First-principles data

- amorphous InGaZnO4 with a low mass density of 5.24 g cm⁻³, O atom (bonded to 1 In, 1 Ga and 2 Zn; 2.58 Å from the defect) at interstitial H (charge +1; as a hydroxyl; nearest metals Ga at 2.4 Å, Zn at 2.5 Å, In at 2.9 Å, Zn at 2.9 Å and Zn at 3.0 Å): r²SCAN (remark: not checked against measurements; a learned potential made the glass; includes a lasting rearrangement of the glass; without the cell's charged background, about 0.2 eV higher per unit of positive charge; with the core hole its sign may differ) initial-state ΔBE(O 1s) vs. the O mean in the defect-free film 0.39 eV, initial-state O 1s core-level binding energy shift relative to the same atom in the defect-free structure 0.02 eV